rev-vdW-DF2 run on bare α-Al2O3(0001), ordered monolayer of the thiol C10H5F17S (R-SH → RS* + H*, R = 1H,1H,2H,2H-perfluorodecyl, H* on a surface anion) (remark: not checked against measurements; a small difference, which magnifies errors) finished: reaction energy per added molecule (on going from 2.56 to 3.41 per nm², negative if favourable) = -1.5 eV
rev-vdW-DF2//r2SCAN+rVV10 run on amorphous SiO2 with 4.1 OH/nm², inhibitor layer of butylamine (bound by BuNH2 + OH* → C4H10N* + H2O), 1.45 nm² cell (remark: r2SCAN+rVV10 missed its lab check on layers' densities and losses; one patch of a glass that a learned potential made; the full layer is unfavourable at 200 °C and 100 Pa; the slab has a lower form; this layer may not form) finished: reaction energy per added molecule (from 2.8 to 3.4 per nm²) = 0.30 eV, reaction energy per added molecule (from 3.4 to 4.1 per nm²) = 0.96 eV
rev-vdW-DF2//r2SCAN+rVV10 run on amorphous HfO2 with 6.7 OH per nm², inhibitor layer of butylphosphonic acid (bound by BuPO3H2 + OH* → PC4H10O3* + H2O), 1.19 nm² cell (remark: r2SCAN+rVV10 missed its lab check on layers' densities and losses; one patch of a glass that a learned potential made; sensitive to the site; some protons have moved) finished: reaction energy per added molecule (from 0 to 0.8 per nm²) = -1.81 eV, reaction energy per added molecule (from 0.8 to 1.7 per nm²) = -1.76 eV, reaction energy per added molecule (from 1.7 to 2.5 per nm²) = -1.67 eV, reaction energy per added molecule (from 2.5 to 3.3 per nm²) = -1.14 eV, reaction energy per added molecule (from 3.3 to 4.2 per nm²) = -0.82 eV
r2SCAN+rVV10 on rev-vdW-DF2 geometries run on bare Cu(111), ordered monolayer of C6H6O (R-OH → RO* + ½ H2, R = phenyl) (remark: not checked against measurements; a small difference, which magnifies errors) finished: reaction energy per added molecule (on going from 3.64 to 4.55 per nm², negative if favourable) = -0.9 eV, reaction energy per added molecule (on going from 4.55 to 5.21 per nm², negative if favourable) = 0.4 eV
rev-vdW-DF2//r2SCAN+rVV10 run on bare Mo(110), inhibitor layer of bis(dimethylamino)dimethylsilane (bound by SiMe2(NMe2)2 → SiC6H17N2* + ½ H2), 1.54 nm² cell (remark: r2SCAN+rVV10 missed its lab check on layers' densities and losses) finished: reaction energy per added molecule (from 0 to 0.7 per nm²) = -1.85 eV, reaction energy per added molecule (from 0.7 to 1.3 per nm²) = -1.27 eV
optB88-vdW on rev-vdW-DF2 geometries run on bare W(110), ordered monolayer of the phosphonic acid C11H25O4P (R-PO(OH)2 → RPO3H* + ½ H2, R = 11-hydroxyundecyl) (remark: not checked against measurements; a small difference, which magnifies errors) finished: reaction energy per added molecule (on going from 3.54 to 4.04 per nm², negative if favourable) = -3.9 eV, reaction energy per added molecule (on going from 4.04 to 4.72 per nm², negative if favourable) = -5.3 eV
optB88-vdW on rev-vdW-DF2 geometries run on bare rutile TiO2(110), ordered monolayer of the phosphonic acid C12H27O3P (R-PO(OH)2 → RPO3H* + H*, R = dodecyl, H* on a surface anion) (remark: not checked against measurements; sensitive to the slab's thickness; a small difference, which magnifies errors; at one density or more, not every molecule is bonded to the surface; at one density or more, protons moved, so the layer isn't quite the equation's product) finished: reaction energy per added molecule (on going from 3.49 to 5.23 per nm², negative if favourable) = -2.4 eV